Simulation summary

Formula	Symmetry	Theory	Result
hexagonal Ti$_{3}$In$_{3}$Al$_{2}$	P$\bar{6}$2m	DFT-PBEsol	lowest optical phonon at the zone centre (negative if imaginary) 77.10 cm⁻¹
tetragonal Cu$_{4}$MnSe$_{4}$	I$\bar{4}$2m	DFT-PBEsol	volume 18.6 Å³/atom